Computed values

1. beta-silicon nitride [No. 176], Ge-Ge pair (Ge_Si–Ge_Si), charge -1, spin 1/2, about C1 symmetry, nucleus: Si with 4 N at 1.73 to 1.74 Å, 4.51 Å from the atom with the most spin: HSE06 (remark: this charge is never the stable one; the isotropic part lacks core polarization) principal ²⁹Si hyperfine value (smallest in size) -19.6 MHz, principal ²⁹Si hyperfine value (middle in size) -19.6 MHz, principal ²⁹Si hyperfine value (largest in size) -22.7 MHz